DFT results

Within RPBE ΔSCF on r2SCAN+rVV10 geometries, a surface O atom (bonded to 3 Mo, and to Mo of the adsorbate; level with the adsorbate-free surface's top heavy atom; one of 2 alike) beside reacted MoOCl4 (split into Cl3MoO (on Mo and O) and Cl (on Mo)) on Mo(110)-(2×1) with 0.5 ML of O in threefold hollow sites (coverage 0.89 per nm²) (remark: its lab check passed, but had no case like this; other products may be lower) is found to have a core-level O 1s binding energy (from the Fermi level, calibrated to one measured line) of 530.41 eV.
In–N bond cleavage in [In(OH)3–NH2]⁻ (a cluster model of InN in alkaline solution) by aqueous HF2⁻ (3 further explicit waters, etchant at 1 mol/L, a path on which the metal first binds the new group) was studied in r2SCAN-D4/SMD//B3LYP-D4 (remark: this method missed its lab check; continuum solvation is poor at so high a charge; the metal has fewer neighbors than in many solids, so may react far more easily than its film; the metal may hold too few waters; ωB97M-V's barriers on metals are below measured ones), where its Gibbs energy barrier at 25 °C (largest rise from the reactants or any minimum reached first) equals 29.9 kJ/mol and its log10 of the Eyring rate per bond in s⁻¹ (25 °C, 1 mol/L of etchant) equals 7.5.
gaseous GaF3(thf) (name: trifluoro(tetrahydrofuran)gallium) was studied in binary-encounter-Bethe (BEB) theory on Hartree-Fock orbitals with an ωB97M-V threshold (remark: not checked against measurements), where its electron-impact ionization rate coefficient (Maxwellian electrons, kT = 2 eV) equals 6.7e-17 m³/s, its electron-impact ionization rate coefficient (Maxwellian electrons, kT = 3 eV) equals 9.3e-16 m³/s, its electron-impact ionization rate coefficient (Maxwellian electrons, kT = 5 eV) equals 9.5e-15 m³/s and its electron-impact ionization rate coefficient (Maxwellian electrons, kT = 10 eV) equals 7e-14 m³/s.
Within CCSD(T)//ωB97X-D3(BJ), the gas-phase dissociative ionization e⁻ + ZrMeF3 → ZrMeF2 + F⁺ + 2 e⁻ (remark: not checked against measurements) is found to have a thermochemical threshold energy at 0 K of 24.22 eV.
the aqueous binding of C6H4O2²⁻ to [Sn(H2O)5]²⁺ yielding [Sn(C6H4O2)(H2O)2] + 3 H2O (ligand, in any protonation state: catecholate) was studied in LC-ωPBE-D3(BJ)/SMD//B3LYP-D4 with no outer waters (remark: the same calculation in ωB97M-V/SMD missed its lab check; the method's mean absolute error on like measurements is 8.8 log units), where its log10 of the binding constant at 25 °C equals 41.9.
the nitrogen-on-oxygen substitutional defect in InGaZnO4 (amorphous, 270 K/ps cooling) (at an O site originally bonded to Ga at 1.83 Å, Ga at 1.99 Å, In at 2.21 Å, In at 2.45 Å) was studied in HISS (remark: a learned potential made the glass; not checked against measurements, and a related check on crystals missed; a single hole may be bound too weakly; one site in one model; may include the glass's own relaxation), where its transition level below conduction band (+1/0) equals 1.62 eV, its transition level below conduction band (0/-1) equals 1.34 eV, its transition level above valence band (+1/0) equals 1.56 eV and its transition level above valence band (0/-1) equals 1.84 eV.
a slab model of the tetragonal HfO2 (101) surface (P42/nmc, free-standing, 6 cation layers) (indexed on a 3.6 × 3.6 × 5.2 Å cell, 1×2 cell, bare, doped with 2 Al for Hf and 1 O vacancy per 89 Å² cell, dopants in the second cation layer) was studied in r2SCAN+rVV10 (remark: not checked against measurements; the doped film is only metastable), where its mean effective coordination number of Al equals 4.0, its mean bond length of Al equals 1.809 Å, its mean Bader charge of Al equals 2.50 e, its shortest distance from Al to Al equals 5.99 Å, its shortest distance from Al to O vacancy equals 2.22 Å and its mean change in the bond vectors far from the dopants equals 0.04 Å.
Within r2SCAN+rVV10, the reaction O-H* + Mo(cht)(CO)3 → O-Mo(CO)3(cht·H)* (Mo(cht)(CO)3 = tricarbonyl(cycloheptatriene)molybdenum) at a full inhibitor layer of butylphosphonic acid (bound by BuPO3H2 + OH* → PC4H10O3* + H2O; 3.4 per nm²), less one molecule per cell, on a-SiO2 with a surface OH coverage of 4.1 per nm² (1.45 nm² cell) (remark: one patch of a glass that a learned potential made; the slab has a lower form) is found to have a reacting H-C distance at the transition state of 1.33 Å, a reacting Mo-O distance at the transition state of 3.78 Å, a reacting O-H distance at the transition state of 1.38 Å and a reacting Mo-C distance at the transition state of 2.56 Å.